{"formula": "TiSn", "sg": "P6₃mc", "xc": "WC", "density of states N(E) averaged over approximately EF ± 0.2 eV [states/eV per atom]": 1.010, "spin polarization near EF [%]": 3.34, "highest spin moment of any atom [μB]": 1.223}
{"formula": "MoReSe4", "sg": "P-6m2", "case": "at 4.5 GPa", "xc": "rev-vdW-DF2", "density of states N(E) averaged over approximately EF ± 0.2 eV [states/eV per atom]": 0.513}